Computed values

r2SCAN gives Ag₃VSe₄ (silver vanadium selenide) (P4̄3m, #215) a calculated density of 4.901 g cm⁻³, a nearest-neighbor distance averaged over all atoms of 2.457 angstrom, an a-axis length of 6.162 angstrom and an average distance from the V site to its 4 nearest neighbors of 2.380 angstrom.

r2SCAN gives BaCaHgF₆ (barium calcium mercury fluoride) (Imm2, #44) a calculated density of 5.780 g cm⁻³, a nearest-neighbor distance averaged over all atoms of 2.407 angstrom, an a-axis length of 4.076 angstrom, a unit cell dimension b of 5.791 angstrom, a c-axis length of 11.98 angstrom and an average distance from the Ba site to its 8 nearest neighbors of 2.612 angstrom.

r2SCAN predicts that Si₃Ge₂C (Imm2, #44) has a calculated density of 3.947 g cm⁻³, a nearest-neighbor distance averaged over all atoms of 2.078 angstrom, an a-axis length of 3.609 angstrom, a unit cell dimension b of 10.93 angstrom, a c-axis length of 5.154 angstrom and a mean shortest distance from Si to any other atom of 1.959 angstrom.

PBEsol predicts that intermetallic Sr₂PdCu (R3m, #160) has a calculated density of 4.614 g cm⁻³, a nearest-neighbor distance averaged over all atoms of 2.830 angstrom, an a-axis length of 4.340 angstrom, a c-axis length of 22.85 angstrom and an average distance from the Pd site to its 3 nearest neighbors of 2.506 angstrom.

r2SCAN predicts that ordered Li₃As₀.₅P₀.₅ (P6̄m2, #187) has a calculated density of 2.018 g cm⁻³, a nearest-neighbor distance averaged over all atoms of 2.494 angstrom, an a-axis length of 4.281 angstrom, a c-axis length of 7.650 angstrom and an average distance from the P site to its 11 nearest neighbors of 2.646 angstrom.

PBEsol predicts that HfNbCu (P4/nmm) has a calculated density of 11.10 g cm⁻³, a nearest-neighbor distance averaged over all atoms of 2.710 angstrom, an a-axis length of 3.293 angstrom, a c-axis length of 9.244 angstrom and an average distance from the Nb site to its 14 nearest neighbors of 3.035 angstrom.

r2SCAN gives CaNi (P63/mmc) a calculated density of 3.784 g cm⁻³, a nearest-neighbor distance averaged over all atoms of 2.610 angstrom, an a-axis length of 4.677 angstrom, a c-axis length of 4.575 angstrom and an average distance from the Ca site to its 6 nearest neighbors of 2.933 angstrom.

r2SCAN gives ordered Si₀.₇₅Ge₀.₂₅O₂ (P2, #3) a calculated density of 4.923 g cm⁻³, a nearest-neighbor distance averaged over all atoms of 1.770 angstrom, an a-axis length of 4.132 angstrom, a unit cell dimension b of 5.106 angstrom, a c-axis length of 4.555 angstrom and a lattice angle β of the conventional cell of 90.65 °.